| Crystal | Symmetry | Case | Functional | Result |
|---|---|---|---|---|
| C2 Nb1 Si1 | P6₃mc | Sc incorporated on the Nb sublattice, substitution level 1/8 | PBE | energy of substitution -0.7 eV |
| SnGeTeSe | Cm | - | PBEsol | enthalpy of mixing ΔH_mix from the Cm end members SnGeTe₂ and SnGeSe₂ 14.09 meV/atom |